Q: What does HSE06 on r2SCAN+rVV10 geometries give for vacancy-compensated Zr-doped Al₀.₇₅Sc₀.₂₅N in the layered hexagonal phase, kept flat, with 6.25% Zr and 2.08% vacancies per cation site (clamped to the wurtzite phase's (0001) plane at -1% biaxial strain, one quasi-random Al32Sc12Zr3N48 cell) (remark: not checked against measurements)?
A: The energy of the highest occupied state measured from the wurtzite film's, with the anions as the common reference is 0.63 eV and the conduction band offset (this phase's CBM minus the wurtzite film's, aligned on the anions) is -0.28 eV.

Q: What does HSE06 on r2SCAN+rVV10 geometries give for layered hexagonal AlN alloyed with Mg and Si (16.7% and 16.7% of the cation sublattice, respectively), flat layers imposed (clamped to the wurtzite phase's (0001) plane at -2% biaxial strain, one quasi-random Al32Mg8Si8N48 cell) (remark: not checked against measurements)?
A: The energy of the highest occupied state measured from the wurtzite film's, with the anions as the common reference is 0.51 eV and the conduction band offset (this phase's CBM minus the wurtzite film's, aligned on the anions) is 0.40 eV.

Q: What does HSE06 on r2SCAN+rVV10 geometries give for layered hexagonal GaN alloyed with Zn and Zr (8.33% and 8.33% of the cation sublattice, respectively), flat layers imposed (clamped to the wurtzite phase's (0001) plane at 0% biaxial strain, one quasi-random Ga40Zn4Zr4N48 cell) (remark: not checked against measurements)?
A: The energy of the highest occupied state measured from the wurtzite film's, with the anions as the common reference is 0.32 eV and the conduction band offset (this phase's CBM minus the wurtzite film's, aligned on the anions) is 0.16 eV.

Task: estimate the HSE06 on r2SCAN+rVV10 geometries result for vacancy-compensated Hf-doped AlN in the layered hexagonal phase, kept flat, with 6.25% Hf and 2.08% vacancies per cation site (clamped to the wurtzite phase's (0001) plane at -1% biaxial strain, one quasi-random Al44Hf3N48 cell) (remark: not checked against measurements).
Answer: energy of the highest occupied state measured from the wurtzite film's, with the anions as the common reference 0.05 eV and conduction band offset (this phase's CBM minus the wurtzite film's, aligned on the anions) 0.00 eV